Calculated properties

DFT-PBEsol predicts that cubic Cd<sub>4</sub>N in Pm-3m has a density of states at the Fermi level of 0.472 states/eV per atom.